When a vanadium-for-Ti substitution in rhombohedral ordered PbZr0.5Ti0.5O3 in R3m is calculated with DD-RSH-CAM (remark: this charge state isn't settled), the distance from the V atom to its nearest neighbour, O (charge +1) is 1.72 Å, the displacement of the V atom from the lattice site (charge +1) is 0.06 Å, the distance from the V atom to its nearest neighbour, O (charge 0) is 1.68 Å, the displacement of the V atom from the lattice site (charge 0) is 0.08 Å, the distance from the V atom to its nearest neighbour, O (charge -1) is 2.01 Å and the displacement of the V atom from the lattice site (charge -1) is 0.10 Å.